With one-shot HSE06 on r²SCAN+rVV10 orbitals and geometries, we obtain for a Pca2_1 ZrO2 (001) slab in vacuum (12 cation layers) (P ∥ c, F⁻(ads) on the P+ face and substitutional F_O on the P− face, 1 of each per 27 Å² cell) (remark: not checked against measurements; rough, as the bare film leaves this phase) a per-pair energy of placing charges on the bare film's surfaces by reaction with HF and elimination of H2O (negative means energetically favourable) of -1.316 eV.

Calculations on the reaction SiH3CH3* → SiH2CH3* + H* on Ru/Si-terminated CsCl-type RuSi(110) precovered with 13.4 O per nm² (0.97 nm² cell) with r²SCAN+rVV10//rev-vdW-DF2 (remark: the same calculation in rev-vdW-DF2 missed its lab check on clean surfaces' barriers; the layer has a lower arrangement that the search missed; the surface itself rearranges; counts from the reactant's rearranged layer; the top may be too high, as its layer is in a higher form than the reactant's; may include a further rebuilding of the surface; the barrier may be too low, as DFT didn't follow the whole path; it binds differently on the clean surface) yield a ΔE_a,app (covered − clean), with gas-phase reference states of 2.43 eV.

With r²SCAN+rVV10//rev-vdW-DF2, we obtain for the reaction SiH3Cl* → SiH2Cl* + H* on Si-terminated CoSi2(111) precovered with 2.7 Me-amd per nm² (1.49 nm² cell, Me-amd: N,N'-dimethylacetamidinate) (remark: the same calculation in rev-vdW-DF2 missed its lab check on clean surfaces' barriers; the layer has a lower arrangement that the search missed; DFT didn't follow the whole path) an activation barrier relative to the adsorbed reactant of 0.41 eV.

Calculations on the reaction AlH2(CH3)* → AlH(CH3)* + H* on Al-terminated D023-ZrAl3(110) with RPBE//rev-vdW-DF2 (remark: this method puts whole depositions too far uphill) yield an energy change of the surface reaction, each species adsorbed on its own of 0.15 eV.